First-principles data

quartz (silica) (P3221), interstitial Na atom neighboring Hf replacing Si, charge 0, spin 1/2, about C1 symmetry, nucleus: O with 1 Si at 1.60 Å and 1 Hf at 1.95 Å, 1.95 Å from the atom with the most spin
functional: PBEsol on HSE06 geometries
remark: this charge is never the stable one
isotropic ¹⁷O hyperfine coupling a: -15.4 MHz
axial ¹⁷O hyperfine coupling b (A∥ = a + 2b): -1.75 MHz
quadrupole coupling eQVzz/h of ¹⁷O: -2.34 MHz
net spin on the atom (in its Voronoi cell): 0.046 electrons

α-alumina, F replacing O neighboring Ca replacing Al, charge -1, spin 1/2, about C1 symmetry, nucleus: O with 4 Al at 1.86 to 1.98 Å, 1.91 Å from the atom with the most spin
functional: HSE06
remark: this charge is never the stable one
isotropic ¹⁷O hyperfine coupling a: -56.0 MHz
axial ¹⁷O hyperfine coupling b (A∥ = a + 2b): -3.37 MHz
quadrupole coupling eQVzz/h of ¹⁷O: 2.33 MHz
field-gradient asymmetry η: 0.41
net spin on the atom (in its Voronoi cell): 0.029 electrons
net s spin on the atom (in its PAW sphere): 0.006 electrons

monoclinic hafnium oxide (P21/c), Si replacing Hf neighboring La replacing Hf, charge 0, spin 1/2, about C1 symmetry, nucleus: O with 1 O at 2.10 Å and 3 Hf at 2.11 to 2.17 Å, with the most spin
functional: DD-PBE0 on HSE06 geometries
remark: a lower, rearranged state exists
isotropic ¹⁷O hyperfine coupling a: -72.1 MHz
axial ¹⁷O hyperfine coupling b (A∥ = a + 2b): -87.5 MHz
quadrupole coupling eQVzz/h of ¹⁷O: -7.50 MHz
net spin on the atom (in its Voronoi cell): 0.532 electrons

monoclinic zirconia (P21/c), O vacancy neighboring Ca replacing Zr, charge +1, spin 1/2, on the O site with 3 Zr at a mean 2.09 Å, about C1 symmetry, nucleus: O with 2 Zr at 1.98 to 2.08 Å and 1 Ca at 2.27 Å, 2.83 Å from the atom with the most spin
functional: DD-PBE0 on HSE06 geometries
remark: this charge is never the stable one
isotropic ¹⁷O hyperfine coupling a: -5.77 MHz
axial ¹⁷O hyperfine coupling b (A∥ = a + 2b): -6.07 MHz
quadrupole coupling eQVzz/h of ¹⁷O: 1.39 MHz
net spin on the atom (in its Voronoi cell): 0.034 electrons

zincblende gallium arsenide, S replacing As neighboring O replacing As, charge +1, spin 1/2, about Cs symmetry, nucleus: O with 3 Ga at 2.01 Å, part of the defect, 3.01 Å from the atom with the most spin
functional: DD-PBE0 on HSE06 geometries
remark: this charge is never the stable one
isotropic ¹⁷O hyperfine coupling a: -88.0 MHz
axial ¹⁷O hyperfine coupling b (A∥ = a + 2b): -6.80 MHz
quadrupole coupling eQVzz/h of ¹⁷O: 6.65 MHz
net spin on the atom (in its Voronoi cell): 0.077 electrons

HfZrO4 (Pc), Mn on Hf's site, polar orthorhombic phase, Hf and Zr in alternate (001) planes, charge -1, spin 2, about C1 symmetry, nucleus: O with 1 Mn at 1.93 Å, 1 Hf at 2.14 Å and 1 Zr at 2.19 Å, 1.93 Å from the atom with the most spin
functional: HSE06
isotropic ¹⁷O hyperfine coupling a: 0.93 MHz
axial ¹⁷O hyperfine coupling b (A∥ = a + 2b): 2.36 MHz
quadrupole coupling eQVzz/h of ¹⁷O: -3.75 MHz
field-gradient asymmetry η: 0.76
net spin on the atom (in its Voronoi cell): 0.003 electrons
net s spin on the atom (in its PAW sphere): -0.001 electrons

sinoite (disilicon dinitride oxide), antisite O on the N sublattice neighboring Al replacing Si, charge -1, spin 1/2, about C1 symmetry, nucleus: O with 2 Si at 1.62 to 1.63 Å, 1.62 Å from the atom with the most spin
functional: PBEsol on HSE06 geometries
remark: this charge is never the stable one
isotropic ¹⁷O hyperfine coupling a: -36.6 MHz
axial ¹⁷O hyperfine coupling b (A∥ = a + 2b): -13.9 MHz
quadrupole coupling eQVzz/h of ¹⁷O: -4.27 MHz
net spin on the atom (in its Voronoi cell): 0.090 electrons

β-gallium oxide (C2/m), Zn replacing Ga neighboring Ca replacing Ga, charge -1, spin 1/2, on the Ga site with 4 O at a mean 1.84 Å and the Ga site with 6 O at a mean 2.00 Å, about C1 symmetry, nucleus: O with 3 Ga at 1.86 to 1.98 Å, 2.98 Å from the atom with the most spin
functional: DD-PBE0 on HSE06 geometries
isotropic ¹⁷O hyperfine coupling a: -2.74 MHz
axial ¹⁷O hyperfine coupling b (A∥ = a + 2b): -4.22 MHz
quadrupole coupling eQVzz/h of ¹⁷O: 5.60 MHz
net spin on the atom (in its Voronoi cell): 0.021 electrons

rutile tin dioxide (P42/mnm), Mo replacing Sn, charge +1, spin 1/2, about D2h symmetry, nucleus: O with 1 Mo at 1.99 Å and 2 Sn at 2.10 to 2.11 Å, 1.99 Å from the atom with the most spin, mean of 4 alike
functional: PBEsol on HSE06 geometries
isotropic ¹⁷O hyperfine coupling a: -3.80 MHz
axial ¹⁷O hyperfine coupling b (A∥ = a + 2b): -2.88 MHz
quadrupole coupling eQVzz/h of ¹⁷O: 3.51 MHz
net spin on the atom (in its Voronoi cell): 0.025 electrons

B1 magnesium oxide, Mg vacancy neighboring Ga replacing Mg, charge +2, spin 3/2, about C2v symmetry, nucleus: O with 6 Mg at 2.07 to 2.16 Å, 2.93 Å from the atom with the most spin, mean of 4 alike
functional: PBEsol on HSE06 geometries
isotropic ¹⁷O hyperfine coupling a: -0.48 MHz
axial ¹⁷O hyperfine coupling b (A∥ = a + 2b): -2.27 MHz
quadrupole coupling eQVzz/h of ¹⁷O: -0.76 MHz
net spin on the atom (in its Voronoi cell): 0.045 electrons

rutile titanium dioxide (P42/mnm), Rh replacing Ti, charge +2, spin 3/2, about C2 symmetry, nucleus: O with 3 Ti at 1.94 to 1.99 Å, 3.44 Å from the atom with the most spin, mean of 2 alike
functional: PBEsol on HSE06 geometries
remark: the ground state is unsure
isotropic ¹⁷O hyperfine coupling a: -1.17 MHz
axial ¹⁷O hyperfine coupling b (A∥ = a + 2b): -2.39 MHz
net spin on the atom (in its Voronoi cell): 0.047 electrons

zircon-type hafnium silicate, O vacancy neighboring antisite Si on the Hf sublattice, charge -1, spin 1/2, about C1 symmetry, nucleus: O with 1 Si at 1.61 Å and 1 Hf at 2.02 Å, 2.54 Å from the atom with the most spin
functional: HSE06
isotropic ¹⁷O hyperfine coupling a: -22.3 MHz
axial ¹⁷O hyperfine coupling b (A∥ = a + 2b): -5.38 MHz
quadrupole coupling eQVzz/h of ¹⁷O: -3.34 MHz
field-gradient asymmetry η: 0.24
net spin on the atom (in its Voronoi cell): 0.040 electrons
net s spin on the atom (in its PAW sphere): 0.003 electrons

wurtzite ZnO (P63mc), vanadium (V, which isn't a vacancy) on Zn's site, charge +1, spin 1, about C3v symmetry, nucleus: O with 1 V at 1.91 Å and 3 Zn at 2.02 to 2.04 Å, 1.91 Å from the atom with the most spin, mean of 3 alike
functional: r2SCAN on HSE06 geometries
remark: in a test radical the isotropic part was over 25% off the all-electron value
isotropic ¹⁷O hyperfine coupling a: 0.16 MHz
axial ¹⁷O hyperfine coupling b (A∥ = a + 2b): 1.96 MHz

bixbyite yttrium oxide, Ca replacing Y neighboring Al replacing Y, charge 0, spin 1/2, on the Y site with 6 O at a mean 2.28 Å and the Y site with 6 O at a mean 2.28 Å, about C1 symmetry, nucleus: O with 2 Y at 2.22 to 2.28 Å and 1 Ca at 2.37 Å, with the most spin
functional: r2SCAN on HSE06 geometries
remark: a lower, rearranged state exists; in a test radical the isotropic part was over 25% off the all-electron value
isotropic ¹⁷O hyperfine coupling a: -84.7 MHz
axial ¹⁷O hyperfine coupling b (A∥ = a + 2b): -111 MHz

rutile GeO2 (P42/mnm), Cd on Ge's site, charge -1, spin 1/2, about D2h symmetry, nucleus: O with 2 Ge at 1.83 to 1.85 Å and 1 Cd at 2.07 Å, 2.07 Å from the atom with the most spin, mean of 4 alike
functional: DD-PBE0 on HSE06 geometries
isotropic ¹⁷O hyperfine coupling a: -42.0 MHz
axial ¹⁷O hyperfine coupling b (A∥ = a + 2b): -30.9 MHz
quadrupole coupling eQVzz/h of ¹⁷O: 8.47 MHz
net spin on the atom (in its Voronoi cell): 0.179 electrons